Calculated properties

crystal & space group & method & result \\
\hline
Ag$_2$SiSe$_3$ & Imm2 & r²SCAN & B$_0$ 50 GPa \\
BaSe$_3$S$_4$ & P3 & GGA-PBEsol & mass density 3.90 g/cm³; formation energy with respect to competing phases 69 meV atom⁻¹ \\